DFT results

| crystal | system | functional | remark | interatomic S–S distance at the TS for a bond that breaks [Å] | lower bound on the imaginary frequency along the reaction coordinate at the transition state [1/cm] | zero-point correction to the activation energy measured from the separated reactants [eV] |
|---|---|---|---|---|---|---|
| bare Cu(111) | reaction Et2S2 → C2H5S* + C2H5S* (Et2S2 = diethyl disulfide), 0.88 nm² cell | r2SCAN+rVV10 | crowded by its periodic images | 2.32 | 192 | -0.04 |